According to r2SCAN, TiNiPt2AlGa [Pmm2] (1 + 1 superlattice) has a mean interatomic distance between gallium and its 12 nearest neighbouring atoms of 2.710 Å.

At the r²SCAN+D3(BJ) level, Mn1 S2 [#194] (remark: doubtful: it relaxed to a cell whose proportions differ from the given one's by over 8%) shows an E_f of -0.64 eV atom⁻¹. In experiments on Mn1 S2 (Pa-3), the formation enthalpy is -223.9 kJ/mol (298 K).

At the HSE06 level, Cu2As2SeS [P21/c] (2 + 2 superlattice) (remark: doubtful) shows a calculated VBM–CBM gap of 0.46 eV.

According to PBEsol+DMFT, CrGeO2 [R-3m] has a largest lasting magnetic moment of any d shell in the paramagnetic regime of 2.909 μ_B and a maximum equal-time d-shell moment of 3.055 μ_B.

At the PBEsol level, AlB2-type YB2 [P6/mmm] shows a bulk modulus B_0 of 173 GPa.

At the PBEsol level, Fe1 Li1 Sn1 Ta1 [#216] shows a harmonic average of the effective mass of holes over crystal directions of 0.880 m_0.

At the HSE06 level, ZrCuSiAs-type LaZnAsO [#129] shows an onset energy of strong light absorption (abs. coeff. 10/μm) of 3.068 eV, a reflectivity at 589 nm of 27.84 %, a refractive index n (λ = 589 nm) of 3.234, an optical extinction coefficient at a wavelength of 589 nm of 0.003, a refractive index n (λ = 193 nm) of 1.643 and an optical extinction coefficient at a wavelength of 193 nm of 2.064.

According to optB88-vdW, Au2 Ga1 Ni1 [#139] has a density of states within about 0.4 eV of the Fermi energy of 0.521 states/eV per atom.

At the PBEsol level, Al1 Sn1 Ti6 [#164] (superlattice, 2/2 stacking) shows a density of states within about 0.4 eV of the Fermi energy of 1.095 states/eV per atom.

At the HSE06 level, Cu2 La1 Li1 P2 [#164] (remark: doubtful: it includes the strain energy of another functional's geometry) shows an E_f of -0.94 eV atom⁻¹.

According to WC, Ag1 Au8 Cu1 In2 [#51] (superlattice, 2/2 stacking) has a density of states within about 0.4 eV of the Fermi energy of 0.293 states/eV per atom.

According to vdW-DF3-opt2, Ge1 Mo2 Si1 Ti2 [#99] has a calculated VBM–CBM gap of 0.00 eV.

According to HSE06, Ba1 Ca2 Cd2 Zn2 [#166] has a calculated VBM–CBM gap of 0.00 eV.

At the HSE06 level, Ga2 Pt4 V1 Zr1 [#187] (superlattice, 1/1 stacking) shows a calculated VBM–CBM gap of 0.00 eV.

According to HSE06, SrSbO2Br [P21/m] has a mean interatomic distance between bromine and its 3 nearest neighbouring atoms of 3.149 Å.

According to PET-OMAD-S (machine-learned potential), Cd1 Se6 Zn5 [#146] has an E_f of -0.65 eV atom⁻¹.